{"compound": "titanium trialuminide", "space_group": "I4/mmm", "system": "bound C–vacancy pair, with the vacancy on the Al site,, lowest-energy Al site, C coordinated by 2 Ti and 3 Al", "method": "r2SCAN", "shortest C-Ti distance [Å]": 2.00, "shortest C-Al distance [Å]": 2.03, "distance of C from the nearest ideal Al site (a vacated one) [Å]": 1.87}